Simulation summary

optB88-vdW run on Mg3HgGe2Se8 (C2) (remark: doubtful) finished: hole effective mass (harmonic mean over directions) = 0.984 mₑ
LDA run on NbSeSBr2 (P-1) finished: hole effective mass (harmonic mean over directions) = 2.150 mₑ
PBE+D3(BJ) run on InSe (R3m, rhombohedral) finished: hole effective mass (harmonic mean over directions) = 0.108 mₑ; vs measured: hole mass 0.73 m_e (γ, in the basal plane, photoluminescence)
PBE run on Na3Ag2Cl5 (R-3m, rhombohedral) (remark: doubtful) finished: hole effective mass (harmonic mean over directions) = 1.830 mₑ
r2SCAN+rVV10 run on ordered AlTe0.5Se0.5 (R3m, rhombohedral), 2D sheet, 3 ML finished: hole effective mass (harmonic mean over directions) = 2.652 mₑ
PBE run on ZnHfO3 (R3c) finished: hole effective mass (harmonic mean over directions) = 2.710 mₑ
PBEsol run on ordered In0.8Al0.2P (R3m, rhombohedral) finished: hole effective mass (harmonic mean over directions) = 0.143 mₑ
PBE+D3(BJ) run on SnZnSe2 (R3m, rhombohedral), 2D sheet, 2 ML finished: hole effective mass (harmonic mean over directions) = 1.028 mₑ
AM05 run on Al2InGa3N6 (P31m, trigonal) finished: hole effective mass (harmonic mean over directions) = 0.489 mₑ
PBEsol+D3 run on Sn3SiS4Se4 (P1) (remark: doubtful) finished: hole effective mass (harmonic mean over directions) = 0.787 mₑ
r2SCAN run on SnWO5 (Pm) (remark: doubtful) finished: hole effective mass (harmonic mean over directions) = 2.534 mₑ
GLLB-SC run on rhombohedral SbI3 (R-3, rhombohedral) finished: hole effective mass (harmonic mean over directions) = 1.456 mₑ
r2SCAN run on Ge4SSeTe2 (Pm), sheet, 1 layer finished: hole effective mass (harmonic mean over directions) = 0.143 mₑ
PBE+D3(BJ) run on SnSSe (Cm, monoclinic), 2D sheet, 2 ML (remark: doubtful) finished: hole effective mass (harmonic mean over directions) = 0.439 mₑ
PBE+D4 run on ordered As2S1.5Se1.5 (Cm, monoclinic) (remark: doubtful) finished: hole effective mass (harmonic mean over directions) = 0.671 mₑ
PBE run on In3Al2AsP4 (Cm) finished: hole effective mass (harmonic mean over directions) = 0.427 mₑ, mixing enthalpy with respect to Imm2 In3Al2As5 and Imm2 In3Al2P5 = 5.115 meV atom⁻¹
PBE run on ordered Sc0.5Al0.25Ga0.25N (Cm, monoclinic) finished: hole effective mass (harmonic mean over directions) = 0.424 mₑ, shear modulus (VRH average) = 122.8 GPa, E_Hill = 305.3 GPa, ω_max(Γ) of the simulation cell = 669.6 cm-1, mixing enthalpy with respect to C2/m ScAlN2 and C2/m ScGaN2 = 2.995 meV atom⁻¹, Poisson's ratio νH in the Hill approximation = 0.243
PBEsol run on Sr4Hf2ZrSnO12 (P2/m, monoclinic) (remark: doubtful) finished: hole effective mass (harmonic mean over directions) = 2.198 mₑ
PBEsol+D3(BJ) run on Al6As4SbP (C222, orthorhombic) finished: hole effective mass (harmonic mean over directions) = 0.248 mₑ
GLLB-SC run on W2MoS3Se3 (Cm, monoclinic) finished: hole effective mass (harmonic mean over directions) = 0.776 mₑ
PBE run on Ca3MgTe8 (R-3, rhombohedral) (remark: doubtful) finished: hole effective mass (harmonic mean over directions) = 1.334 mₑ
PBEsol+D3 run on ordered Sn0.5Si0.25Ge0.25O2 (Pm, monoclinic) finished: hole effective mass (harmonic mean over directions) = 1.611 mₑ
r2SCAN run on Cd6S5Te (P1) (remark: doubtful) finished: hole effective mass (harmonic mean over directions) = 0.400 mₑ
GLLB-SC run on ordered GeS0.5Te0.25Se0.25 (Cm, monoclinic) finished: hole effective mass (harmonic mean over directions) = 1.274 mₑ